Simulation summary

According to r2SCAN, K3BaY3Te7 (P3m1) has a magnetization M of 0.00 μB per atom.

According to r2SCAN, CoGaB (C2/m) has a magnetization M of 0.00 μB per atom.

At the r2SCAN+rVV10 level, La2BiS5 (P2_1/c) shows a magnetization M of 0.00 μB per atom.

According to r2SCAN, AgAlO2 (P42/mcm) has a magnetization M of 0.00 μB per atom.

At the r2SCAN+rVV10 level, ZrSnN2 (R3m) shows a magnetization M of 0.00 μB per atom.

According to r2SCAN, Ca3RuInP4 (P2_1/m) has a magnetization M of 0.00 μB per atom.

At the r2SCAN+rVV10 level, InAlNbSe5 (P6_3mc) (remark: the magnetic order is undecided) shows a magnetization M of 0.12 μB per atom.

According to r2SCAN+rVV10, Bi2Cu2O5 (R-3m) (remark: the magnetic order is undecided) has a magnetization M of 0.00 μB per atom.

According to r2SCAN, Mo4NH2 (Pbam) has a magnetization M of 0.00 μB per atom.

At the r2SCAN level, BaPdO2 (R-3) shows a magnetization M of 0.00 μB per atom.

According to r2SCAN+rVV10, CdIn2SnSb4 (Pmn21) has a magnetization M of 0.00 μB per atom.

According to r2SCANh, chromium orthovanadate (Cc) has a magnetization M of 0.50 μB per atom.